DFT results

HSE03 gives Mg2CdS3 (I-4m2, #119) a computed direct band gap of 3.354 eV.